Computed values

Compound, Symmetry, System, Theory, Surface energy [J/m2]
CeNi2Ge2, I4/mmm, "(100) surface, 4.1 Å film", PBEsol, 1.53